First-principles data

Ni_6 on α-cristobalite SiO₂(101) with 4.9 F/nm², adsorbed without reacting with the surface
functional: HSE06+D3(BJ)//r2SCAN+rVV10
remark: the same calculation in r2SCAN+rVV10 missed its lab check; rests on an intact structure that is metastable against reacting with the surface; the flat form isn't level
energy of the heaped or upright form less the flat-lying form: -0.89 eV

a 4-atom Rh cluster on bare TiN(100), unreacted with the surface
functional: RPBE
remark: the same calculation in r2SCAN+rVV10 missed its lab check
energy of the heaped or upright form less the flat-lying form: -0.33 eV

5-atom magnesium nucleus on the surface of monolayer WSe₂, adsorbed without reacting with the surface
functional: DFT-PBEsol
remark: the same calculation in r2SCAN+rVV10 missed its lab check
energy of the heaped or upright form less the flat-lying form: 0.32 eV

a 3-atom W cluster on a free monolayer of MoS2, with one top S in 16 missing, unreacted with the surface
functional: r2SCAN+rVV10
remark: this method missed its lab check; rests on an intact structure that is metastable against reacting with the surface; the flat form isn't level
energy of the heaped or upright form less the flat-lying form: 0.85 eV

Al_5 cluster on α-Al₂O₃(0001) hydroxylated with 15.3 bridging OH per nm², adsorbed without reacting with the surface
functional: rev-vdW-DF2
remark: the same calculation in r2SCAN+rVV10 missed its lab check; may include a change of the surface itself; rests on an intact structure that is metastable against reacting with the surface
energy of the heaped or upright form less the flat-lying form: -1.04 eV